Computed values

crystal, symmetry, functional, computed energy gap [eV]
Co4Ta2O9, P-3c1, hybrid DFT (HSE06), 3.91
Y2Co3CuGe4, P-4m2, hybrid DFT (HSE06), 0.00
RbH2BrF8, C2/m, hybrid DFT (HSE06), 5.06
Rb6MgS4, P63mc, hybrid DFT (HSE06), 2.94
CoVO3, P-1, r²SCAN+U, 1.35
MgIrO4, Pnc2, hybrid DFT (HSE06), 0.64
FrBe2(BO3)F2, R32, DFT (r2SCAN), 6.18
PtC10N2H10Cl2, P-1, hybrid DFT (HSE06), 3.62